First-principles data

We ran r²SCAN on r²SCAN+rVV10 geometries on an O atom (in C6H5CoO; bonded to C) of the adsorbed product of the step CoCp(CO)2 → Co(C5H5)(CO)* + CO* on pristine Cu(111) (adsorbed at a surface density of 1.14 × 10¹⁴ per cm²) (remark: not fully relaxed in its magnetic state; the product may have lower forms) and found that its Bader charge of O (ground state) is -1.17 e, its Bader charge of O (with the core hole, counting its charge) is -0.76 e and its adsorbate's gain of Bader electrons with the core hole (which overstates the charge transfer) is 0.85.